According to transition-state theory on HSE06-D3(BJ)//r²SCAN+rVV10 with a ωB97M-V cluster correction, the etch step (*Ge)SiH2(OH) + HF(g) + H2O(g) → *GeH + H2O(g) + SiH2F(OH)(g) (HF breaking the last Si-Ge back bond, with H2O as the proton's relay) on H/Ge(111) at a coverage of one H on every top-layer Ge atom (1.25 nm² supercell) (remark: r2SCAN+rVV10 missed its lab check on barriers) has a common logarithm of the rate coefficient in s⁻¹ for crossing the barrier from the adsorbed state at 25 °C of -7.4, a common logarithm of the rate coefficient in s⁻¹ for crossing the barrier from the adsorbed state at 250 °C of 0.0 and a common logarithm of the rate coefficient in s⁻¹ for crossing the barrier from the adsorbed state at 600 °C of 3.9. At the transition-state theory on HSE06-D3(BJ)//r²SCAN+rVV10 with a ωB97M-V cluster correction level, the reaction O-H* + Pd(acac)2 → O-Pd(acac)* + Hacac (first ligand exchange) on (101)-oriented alpha-cristobalite SiO₂ with a silanol number of 4.9 OH/nm2 (all single silanols) (1.63 nm² surface cell) (remark: r2SCAN+rVV10 missed its lab check on barriers; the products lie above the transition state) shows a common logarithm of the rate coefficient in s⁻¹ for reaction from the adsorbed state at T = 100 °C of -1.7, a common logarithm of the rate coefficient in s⁻¹ for reaction from the adsorbed state at T = 200 °C of 1.3, a common logarithm of the rate coefficient in s⁻¹ for reaction from the adsorbed state at T = 300 °C of 3.3 and a common logarithm of the rate coefficient in s⁻¹ for reaction from the adsorbed state at T = 400 °C of 4.6. At the transition-state theory on r²SCAN+rVV10 level, the reaction Si-H* + Al(NMe2)3 → Si-Al(NMe2)2* + HNMe2 (ligand exchange on a hydrogen-ended surface) on Si(100)-(2×1):H (one H per dimer atom) (1.18 nm² surface cell) (remark: not checked against measurements) shows a common logarithm of the rate coefficient in s⁻¹ for reaction from the adsorbed state at T = 100 °C of 2.9, a common logarithm of the rate coefficient in s⁻¹ for reaction from the adsorbed state at T = 200 °C of 5.0, a common logarithm of the rate coefficient in s⁻¹ for reaction from the adsorbed state at T = 300 °C of 6.4 and a common logarithm of the rate coefficient in s⁻¹ for reaction from the adsorbed state at T = 400 °C of 7.3. At the transition-state theory on rev-vdW-DF2//r²SCAN+rVV10 level, the etch step (*N)2(*NH)Si(OH) + HF(g) + HF(g) → (*N)(*NH)SiF(OH) + *NH + HF(g) (HF breaking the Si-N back bond (to *N), with a second HF as the proton's relay) on β-Si₃N₄(0001) with a mixed termination of 6.0 OH nm⁻² and 6.0 NH nm⁻² (1.50 nm² supercell) (remark: r2SCAN+rVV10 missed its lab check on barriers; a higher saddle may lie on the way; the saddle may be that of another motion; the surface is metastable, as it has a lower form) shows a common logarithm of the rate coefficient in s⁻¹ for crossing the barrier from the adsorbed state at 25 °C of -8.5, a common logarithm of the rate coefficient in s⁻¹ for crossing the barrier from the adsorbed state at 250 °C of 0.5 and a common logarithm of the rate coefficient in s⁻¹ for crossing the barrier from the adsorbed state at 600 °C of 5.2. According to transition-state theory on HSE06-D3(BJ)//r²SCAN+rVV10, the reaction O-H* + WF6 → O-WF5* + HF (first ligand exchange) on amorphous Al₂O₃ with 7.2 OH/nm² (surface cell area 1.11 nm²) (remark: r2SCAN+rVV10 missed its lab check on barriers; one patch of a glass that a learned potential made; other bonds change too; the products lie above the transition state) has a log10 of the rate coefficient in s⁻¹ for crossing the barrier out of the adsorbed state at 100 °C of 10.5, a log10 of the rate coefficient in s⁻¹ for crossing the barrier out of the adsorbed state at 200 °C of 10.9, a log10 of the rate coefficient in s⁻¹ for crossing the barrier out of the adsorbed state at 300 °C of 11.1 and a log10 of the rate coefficient in s⁻¹ for crossing the barrier out of the adsorbed state at 400 °C of 11.2.